Simulation summary

Compound, Space group, System, Functional, Remark, Result, measured
LuZrNO2, Imma, -, DFT (PBEsol), -, hole effective mass mh* harmonically averaged over directions 0.311 m₀; 50th-percentile optical transition energy 5.577 eV, -
Ga2B2P3Sb, R3m, -, r2SCAN meta-GGA, -, hole effective mass mh* harmonically averaged over directions 0.235 m₀, -
hafnium disulfide, P-3m1, lattice parameters set to HfSe2 values, r2SCAN meta-GGA, -, hole effective mass mh* harmonically averaged over directions 0.978 m₀, -
C13H10N4O5, C2, +1.5% isotropic strain within the (010) plane, HISS, doubtful, hole effective mass mh* harmonically averaged over directions 5.311 m₀, -
LiCdBr3, C2/m, -, rev-vdW-DF2, doubtful, hole effective mass mh* harmonically averaged over directions 0.982 m₀, -
Cs2KMoCl6, Fm-3m, -, r2SCAN meta-GGA, -, hole effective mass mh* harmonically averaged over directions 3.435 m₀; Voigt–Reuss–Hill shear modulus 10.36 GPa; VRH-averaged elastic modulus E 26.73 GPa; second-order elastic constant C11 50.19 GPa; second-order elastic constant C12 6.70 GPa; second-order elastic constant C44 5.99 GPa, -
CaTlO6I, P312, -, DFT (PBEsol), doubtful, hole effective mass mh* harmonically averaged over directions 3.655 m₀, -
RuN3O3Br, P63mc, -, HSE06+D3, doubtful, hole effective mass mh* harmonically averaged over directions 2.288 m₀, -
SrPbSCl2, P2/m, lattice parameters set to SrCaSCl2 values, rVV10, -, hole effective mass mh* harmonically averaged over directions 1.150 m₀, -
hexagonal diamond silicon, -, [11-20]–[0001] shear strain: +2.25%, vdW-DF3-opt1, -, hole effective mass mh* harmonically averaged over directions 0.266 m₀; ΔE vs. the undeformed cell 1.516 meV/atom; shear stress component 1.070 GPa, unstrained Si (Fd-3m): hole mass 0.56 m_e (averaged mass)
ordered Hg0.375Mg0.625S0.875Se0.125, P3m1, -, GLLB-SC, -, hole effective mass mh* harmonically averaged over directions 0.471 m₀, -
ordered K0.5Li0.5Sn2Cl5, I422, -, DFT (PBEsol), -, hole effective mass mh* harmonically averaged over directions 1.201 m₀, -